DFT results

With DFT (r2SCAN), we obtain for a pair made of a B substitutional on Si and a P substitutional on Si in Si₂N₂O (disilicon dinitride oxide) (Cmc2₁) (charge 0, atom: O with 1 P at 1.48 Å, 1.5 Å from the defect) a ground-state partial charge on oxygen from Bader analysis of -1.48 e and a change in O Bader charge relative to the perfect crystal of 0.16 e.
With DFT (r2SCAN), we obtain for a pair made of a C substitutional on Si and an O self-interstitial in α-quartz silicon dioxide (P3₂21) (in the q = 0 charge state) a Bader charge of one O atom 3.9 Å from the defect center of -1.62 e.
With r²SCAN on r²SCAN+rVV10 geometries, we obtain for an O atom (in MoO2; bonded to Mo, and to Ti of the surface; one of 2 alike) of the adsorbed product of the step MoO2Cl* → MoO2* + Cl* (earlier: MoO2Cl2 dissociates at its bond to Cl) on TiN(100) (clean surface) (areal coverage of 0.86 per square nanometer) (remark: the product may have lower forms) a Bader effective charge of oxygen in the ground state of -1.08 e, a Bader atomic charge q(O) in the core-hole final state, hole charge counted of -0.74 e and a Bader electrons gained by the adsorbate upon core-hole creation (overestimates the charge transfer) of 0.82.
Calculations on Ti on Zn's site in wurtzite ZnO (P63mc) (charge +2, atom: O with 1 Ti at 1.84 Å and 3 Zn at 2.10 Å, 1.8 Å from the defect) with DFT (r2SCAN) yield a ground-state partial charge on oxygen from Bader analysis of -1.23 e and a change in O Bader charge relative to the perfect crystal of 0.04 e.
Calculations on an O atom (bonded to C) of intact adsorbed CoCp(CO)2 on amorphous Al2O3 with 7.2 OH per nm² (coverage 0.90 per nm²) with r²SCAN on r²SCAN+rVV10 geometries (remark: one small patch, and a learned potential made the glass; the surface is metastable, as it has a lower form) yield a Bader effective charge of oxygen in the ground state of -1.14 e, a Bader atomic charge q(O) in the core-hole final state, hole charge counted of -0.67 e and a Bader electrons gained by the adsorbate upon core-hole creation (overestimates the charge transfer) of 0.07.
Calculations on an O atom (in C5H13AlO; bonded to C and Al, and to Si of the surface) of reacted AlMe2(OiPr) (inserted into a surface Ge-Si bond) on H:Si₀.₅Ge₀.₅(100)-(2×1) with both atoms of every dimer singly H-terminated (areal coverage of 0.82 per square nanometer) with r²SCAN on r²SCAN+rVV10 geometries (remark: one random arrangement of the alloy; other products may be lower) yield a Bader effective charge of oxygen in the ground state of -1.46 e, a Bader atomic charge q(O) in the core-hole final state, hole charge counted of -0.88 e and a Bader electrons gained by the adsorbate upon core-hole creation (overestimates the charge transfer) of 0.22.
Calculations on a surface O atom (bonded to 2 Ga, and to B of the adsorbate; 0.4 Å below the adsorbate-free surface's top heavy atom) beside intact adsorbed BCl3 on clean amorphous InGaZnO₄ (areal coverage of 0.86 per square nanometer) with r²SCAN on r²SCAN+rVV10 geometries (remark: one small patch, and a learned potential made the glass; partly dissociated, with a bond stretched by over 18%; at best metastable, as a reacted form is lower) yield a Bader effective charge of oxygen in the ground state of -1.45 e and a Bader atomic charge q(O) in the core-hole final state, hole charge counted of -0.87 e.
With DFT (r2SCAN), we obtain for an O self-interstitial in bixbyite yttrium(III) oxide (in the q = 0 charge state) a Bader charge of one O atom 2.9 Å from the defect center of -1.46 e, a Bader charge of one O atom 3.1 Å from the defect center of -1.46 e, a Bader charge of one O atom 3.3 Å from the defect center of -1.46 e, a mean QTAIM charge q(O) of 2 atoms 3.4 Å from the centre of the defect of -1.46 e, a mean QTAIM charge q(Y) of 2 atoms 3.5 Å from the centre of the defect of 2.20 e and a Bader charge of one Y atom 3.7 Å from the defect center of 2.20 e.